Calculated properties

rubidium barium antimonide RbBaSb in F-43m, No. 216 / r²SCAN+rVV10 / volume per atom 48 Å^3/atom
rubidium tin trichloride in Pnma, No. 62 / r²SCAN+rVV10 / volume per atom 31 Å^3/atom